| Compound | Space group | Case | Theory | Density of states within about 0.2 eV of the Fermi level [states/eV per atom] | Mean Fermi velocity [10⁵ m/s] | Energy relative to the unstrained cell [meV/atom] | Shear stress [GPa] |
|---|---|---|---|---|---|---|---|
| RuNiGe2 | P4/mmm | +5.4% shear strain between [110] and [001] | r²SCAN | 0.458 | 4.452 | 3.961 | 1.929 |